DFT results

a perfect crystal of fcc Cu, pulled normal to (55-1) at 0 K with the lateral lattice held and no shear, in its smallest cell, which allows no slip, tension positive | PBEsol | normal stress at 18% strain 21.2 GPa | normal stress at 21% strain 22.1 GPa | normal stress at 24% strain 22.7 GPa | normal stress at 27% strain 22.9 GPa | normal stress at 30% strain 22.9 GPa | normal stress at 33% strain 23.0 GPa
the Σ5 (310)[001] symmetric tilt grain boundary in fcc Ag, pulled along its normal at 0 K with the lateral lattice held, 40-site bicrystal 4.1 Å across at its narrowest with boundaries 13 Å apart, 450 eV cutoff, strain counted from the clean bicrystal's length, tension positive | PBEsol (remark: not fully relaxed) | normal stress at 18% strain 7.0 GPa | normal stress at 21% strain 6.6 GPa
substitutional Pb at the Σ9 (221)[1-10] symmetric tilt grain boundary of fcc Al, one lead atom for every 0.48 nm² of grain boundary, elongated normal to it at 0 K with transverse dimensions constrained, 80-site bicrystal of least width 5.6 Å, boundaries separated by 14 Å, strain based on the clean bicrystal's length, positive values tensile | RPBE | normal stress at 0% strain -1.4 GPa | normal stress at 3% strain 1.1 GPa | normal stress at 6% strain 2.9 GPa | normal stress at 9% strain 4.6 GPa | normal stress at 12% strain 5.1 GPa | normal stress at 15% strain 6.1 GPa
ideal fcc Ir crystal, uniaxial tensile strain perpendicular to (112) at 0 K, no Poisson contraction or shear, minimal cell precluding slip, positive in tension | r2SCAN | normal stress at 0% strain -0.2 GPa | normal stress at 3% strain 18.4 GPa | normal stress at 6% strain 32.1 GPa | normal stress at 9% strain 41.5 GPa | normal stress at 12% strain 47.2 GPa | normal stress at 15% strain 50.0 GPa
interstitial C at the Σ5 (310)[001] symmetric tilt grain boundary in bcc Mo, one carbon atom for every 0.31 nm² of grain boundary, elongated normal to it at 0 K with transverse dimensions constrained, 52-site bicrystal of least width 5.2 Å, boundaries separated by 13 Å, strain based on the clean bicrystal's length, positive values tensile | r2SCAN | normal stress at 13.5% strain 27.4 GPa
perfect crystal of C11b MoSi2, uniaxial tensile strain perpendicular to (101) at 0 K, no Poisson contraction or shear, minimal cell precluding slip, positive in tension | RPBE | normal stress at 18% strain 37.6 GPa | normal stress at 21% strain 38.4 GPa | normal stress at 22.5% strain 38.4 GPa | normal stress at 23.25% strain 38.4 GPa | normal stress at 24% strain 38.3 GPa | normal stress at 27% strain 37.7 GPa
Bi substituting for Au at the Σ7 (321)[-111] symmetric tilt grain boundary in fcc Au, one Bi atom per 0.32 nm² of boundary, pulled along its normal at 0 K with the lateral lattice held, 44-site bicrystal 5.1 Å across at its narrowest with boundaries 12 Å apart, strain counted from the clean bicrystal's length, tension positive | RPBE | normal stress at 0% strain -3.0 GPa | normal stress at 3% strain 0.9 GPa | normal stress at 6% strain 3.7 GPa | normal stress at 9% strain 5.0 GPa | normal stress at 10.5% strain 5.5 GPa | normal stress at 11.25% strain 4.2 GPa